Mg substituting for Re at the I2 intrinsic stacking fault on (0001) in Re [P6$_{3}$/mmc, #194] was studied in r²SCAN (remark: not checked against measurements), where its segregation energy (on the site nearest the fault plane, negative if bound) equals -0.239 eV.
Br_Mo in MoSi$_{2}$(10-11) (hexagonal, Si termination, site depth 1.2 Å) (Br moves off-site on relaxation) was studied in BEEF-vdW on rescaled rev-vdW-DF2 geometries (remark: the same calculation in rev-vdW-DF2 missed its lab check on pure metals; metastable, as the impurity lies lower away from the site; reference state: a host atom moved far off its site), where its segregation energy (from the like site 4.6 Å deep, negative if this site is favored) equals -5.10 eV.
Within r2SCAN (VASP), interstitial copper at an intrinsic stacking fault on the (111) plane of SiC [F-43m, #216] (charge state +1) (remark: not checked against measurements; uncertain by about 0.01 eV from the potential step across the fault) is found to have a segregation energy (on the lowest site in the fault, negative if bound, from the side of the polar fault on which the guest's energy is lower) of 0.384 eV and a segregation energy (on the lowest site near the fault, negative if bound, from the side of the polar fault on which the guest's energy is lower) of 0.018 eV.
Within RPBE on r2SCAN geometries, Ti solute atom at an Pt lattice site, coherent TB on (111), in Pt [Fm-3m, #225] (remark: not checked against measurements; the reference site may not be converged) is found to have a segregation energy (on the site nearest the fault plane, negative if bound) of -0.003 eV and a segregation energy (on the lowest site near the fault, negative if bound) of -0.032 eV.